harmonic transition-state theory on rev-vdW-DF2 gives the conversion of surface-bound Al(CH3)3Cl and Rh(PF3)2 into surface-bound Rh(CH3)(PF3)2 and Al(CH3)2Cl on Rh(100) (remark: this method missed its lab check on barriers; a ligand is bound by another atom than usual; only an estimate, as no saddle converged) a lg(kf/s⁻¹) at 200 °C, site-normalised, unit coverages of 7.2, a lg(kf/s⁻¹) at 300 °C, site-normalised, unit coverages of 8.2 and a lg(kf/s⁻¹) at 400 °C, site-normalised, unit coverages of 8.9. harmonic transition-state theory on rev-vdW-DF2 predicts that the reaction Co(iPr-dad)2* → Co(CH3CH(CH3)NCHCNCH(CH3)CH3)(iPr-dad)* + H* on Co/Si-terminated CoSi2(110) (iPr-dad: 1,4-diisopropyl-1,4-diazabutadiene) (remark: this method missed its lab check on barriers) has a base-10 logarithm of the forward reaction rate constant in s⁻¹ at 200 °C of 6.8, a base-10 logarithm of the forward reaction rate constant in s⁻¹ at 300 °C of 7.7, a base-10 logarithm of the forward reaction rate constant in s⁻¹ at 400 °C of 8.3, a log10 kb (s⁻¹ per site, unit coverages) at 300 °C of -9.8 and a common logarithm of the reaction probability per molecule striking the surface from the gas at 300 °C of -0.1. harmonic transition-state theory on optB88-vdW//rev-vdW-DF2 predicts that the reaction HI* → H* + I* on Ru(0001) precovered with 1.3 cod per nm² (1.59 nm² cell, cod: 1,5-cyclooctadiene) (remark: the same calculation in rev-vdW-DF2 missed its lab check on clean surfaces' barriers; the saddle is mainly another motion than the bond's breaking) has a base-10 logarithm of the forward reaction rate constant in s⁻¹ at 200 °C of 10.8, a base-10 logarithm of the forward reaction rate constant in s⁻¹ at 300 °C of 11.2, a base-10 logarithm of the forward reaction rate constant in s⁻¹ at 400 °C of 11.5 and a log10 kb (s⁻¹ per site, unit coverages) at 300 °C of -8.4. harmonic transition-state theory on RPBE//rev-vdW-DF2 predicts that the surface reaction Mo(C6H6)(CO)_ads → Mo(CO)_ads + C6H6_ads over Mo(110) (remark: an adsorbate's ring lies on the surface, and has nearly left its metal; close to its periodic image, so may depend on the cell's size) has a base-10 logarithm of the forward reaction rate constant in s⁻¹ at 200 °C of 6.0, a base-10 logarithm of the forward reaction rate constant in s⁻¹ at 300 °C of 7.3 and a base-10 logarithm of the forward reaction rate constant in s⁻¹ at 400 °C of 8.2.